Calculated properties

| Crystal | Space group | Theory | Result |
|---|---|---|---|
| monoclinic Cs2ZrI4Br2 | C2/m, #12 | HSE06 | calculated electronic band gap 2.87 eV |
| triclinic C16H18ClN3O2 | P-1, #2 | r2SCAN+rVV10 | shortest H–Cl bond length 2.10 angstrom |
| orthorhombic Pd3Pt3Al2 | Pmmm, #47 | r2SCAN | color coordinate L* 84; CIELAB red-green coordinate a* -3; b* 3; CIE 1976 a,b chroma 4 |
| cubic ZrCo4Cu | F-43m, #216 | r2SCAN | formation energy from the elements -0.10 eV/atom |
| orthorhombic V4CrAl3 | Pmmm, #47 | r2SCAN | unscreened plasma frequency 2.39 eV; rms Fermi velocity ⟨v_F²⟩^(1/2) 2.23 ×10⁵ m/s; product of resistivity and mean free path 21.3 ×10⁻¹⁶ Ω m²; smallest intraband plasma frequency 1.41 eV; maximum plasma frequency 2.79 eV; product of bulk resistivity and mean free path (ρ_0λ) along the optimal axis 15.9 ×10⁻¹⁶ Ω m² |
| trigonal ZnMnF6 | P-31c, #163 | r2SCAN+U | VBM offset between the two spin channels 0.01 eV; fully spin-polarised energy range at the bottom of the conduction band 0.98 eV |
| tetragonal La2ScZrO | P4/mmm, #123 | r2SCAN | color coordinate L* 80; CIELAB red-green coordinate a* 3; b* 0.00; CIE 1976 a,b chroma 3 |
| orthorhombic Ca3Mg2Ag | Cmmm, #65 | r2SCAN | shortest Ca–Ag bond length 3.16 angstrom; shortest Ca–Mg bond length 3.31 angstrom |
| tetragonal Ba2Au4InSn3 | P-4m2, #115 | r2SCAN | unscreened plasma frequency 4.78 eV; rms Fermi velocity ⟨v_F²⟩^(1/2) 7.26 ×10⁵ m/s; product of resistivity and mean free path 16.1 ×10⁻¹⁶ Ω m²; smallest intraband plasma frequency 3.80 eV; maximum plasma frequency 5.20 eV; product of bulk resistivity and mean free path (ρ_0λ) along the optimal axis 13.7 ×10⁻¹⁶ Ω m² |
| YScCr2B8 | Pmc21 | r2SCAN | mean atomic volume 9.4 Å³/atom |
| monoclinic C12H15NO8S | P21, #4 | r2SCAN+rVV10 | 2p-projected electron count per N site in the occupied bands 3.4; occupied N 2p band center relative to the valence band maximum -4.57 eV; 3p-projected electron count per S site in the occupied bands 1.5; occupied S 3p band center relative to the valence band maximum -6.80 eV |
| orthorhombic Cd2OSe | Cmc21, #36 | r2SCAN | elastic tensor component C44 18.7 GPa; elastic tensor component C55 18.1 GPa; elastic tensor component C66 2.3 GPa |
| monoclinic Rh2S2IBr | Cm, #8 | r2SCAN+rVV10 | effective mass of electrons at an angle of 9° to the crystallographic c axis 0.21 m_e; electron effective mass along [010] 1.1 m_e; m_e* (9° from a*) 1.8 m_e |
| GaSn4Te5 | Immm | r2SCAN+rVV10 | imaginary part of the interband dielectric function at 3 eV 17; imaginary part of the interband dielectric function at 5 eV 2.5 |
| orthorhombic Ba2ZnS3 | Pnma, #62 | r2SCAN+rVV10 | electric field gradient (EFG) V_zz at zinc nuclei -2.94 ×10²¹ V/m²; EFG asymmetry parameter η at the Zn site 0.09; abs(C_Q) for Zn 8.66 MHz; highest zero-field quadrupole resonance frequency of the Zn nuclei 2.59 MHz |
| rhombohedral Y6IrO12 | R-3, #148 | r2SCAN | shear modulus of elasticity 71.6 GPa; modulus of elasticity in tension 186 GPa; Poisson's ratio 0.30; ρ 5.95 g/cm³; modulus of hydrostatic compression 155 GPa; universal anisotropic index 0.10 |